Calculated properties

## Zr₈Si (I4/mmm), (0 0 1) facet, thickness t = 4.2 Å
DFT (PBEsol) results
workfunction: 3.82 eV

## Ge₆SnSe₈, I-for-Se substitution (I_Se) (site 4 of 4) in a sheet, site fraction 1/16
DFT (PBEsol) results
remark: doubtful
workfunction: 4.73 eV

## CaAgBi (P63mc), (10-10) surface, 8.3 Å film
DFT-LDA results
workfunction: 4.44 eV

## SrZnSn₂ (P2₁/m), (0 1 0) facet, thickness t = 11.3 Å
r2SCAN meta-GGA results
workfunction: 3.93 eV

## Au₃Sn₂Bi (P2₁/m), (0 1 0) facet, thickness t = 8.4 Å
WC results
workfunction: 4.14 eV

## Ti5Pd3 (P4/mmm), (110) surface, 8.2 Å film
r2SCAN meta-GGA results
workfunction: 4.04 eV

## CrCo₂Ge Heusler alloy, (1 1 0) facet, thickness t = 4.0 Å
DFT (PBEsol) results
workfunction: 4.62 eV

## BaAl2Sn2 (P4/nmm), (100) surface, 7.6 Å film
r2SCAN meta-GGA results
workfunction: 3.68 eV

## CaLaPd₂As₂ (P3̄m1), (112̄0) facet, thickness t = 8.6 Å
vdW-DF3-opt1 results
workfunction: 4.29 eV

## Pd₂In (C2/m), (1 1 0) facet, thickness t = 7.4 Å
HSE06 hybrid DFT results
workfunction: 4.21 eV

## L12 Pt₃Sn, (1 1 1) facet, thickness t = 4.6 Å
r2SCAN+SOC results
workfunction: 5.07 eV

## U2PtC2 (I4/mmm), (110) surface, 4.9 Å film
r2SCAN+SOC results
workfunction: 2.65 eV